Calculated properties

Compound	Space group	Method	Remark	Result
PbSc2Te4	R-3m	LDA	-	calculated smallest direct gap 0.807 eV
In7GaTeSe7	P3m1	PBE+D3(BJ)	without LO-TO splitting	highest zone-center phonon frequency 246 cm⁻¹